| Compound | Symmetry | Case | Functional | Remark | Weakest principal silicon-29 hyperfine coupling [MHz] | Median-magnitude eigenvalue of A(²⁹Si) [MHz] | ²⁹Si A-tensor eigenvalue of greatest magnitude [MHz] |
|---|---|---|---|---|---|---|---|
| diamond cubic Si | Fd-3m | Ga on Si's site next to Ga on Si's site, charge -1, spin 1/2, about D3d symmetry, nucleus: Si with 4 Si at 2.34 to 2.36 Å, 3.88 Å from the atom with the most spin, mean of 12 alike | HSE06 | the isotropic part lacks core polarization | 0.88 | 1.04 | 1.40 |